DFT results

Q: What does HSE06+D3 give for AtBr2F in #36 (remark: doubtful: it relaxed to a cell whose proportions differ from the given one's by over 8%)?
A: The m_e* is 1.14 m_0.

Task: estimate the SCAN result for Ga5Al3TeSe7 in #156 (-1.5% biaxial strain in the (0001) plane).
Answer: m_e* 0.58 m_0

Q: What does GGA-PBEsol give for Cs2CdPH in #11 (remark: doubtful)?
A: The m_e* is 0.43 m_0.

Q: What does rev-vdW-DF2 give for hexagonal strontium nickelate in #194 (at 6 GPa)?
A: The m_e* is 1.16 m_0.

Q: What does TASK give for antimony pentachloride (SbCl5) in #194?
A: The m_e* is 0.71 m_0.

Task: estimate the OFR2 result for RbPbRhF6 in #216 (at 4 GPa).
Answer: m_e* 0.89 m_0

Q: What does vdW-DF2 give for LaY3Hf4O14 in #166 (-1.5% biaxial strain in the (0001) plane, other dimensions held)?
A: The m_e* is 0.71 m_0.

Task: estimate the r²SCAN+D3(BJ) result for C4H5BrClN3 in P-1 (remark: doubtful).
Answer: m_e* 3.87 m_0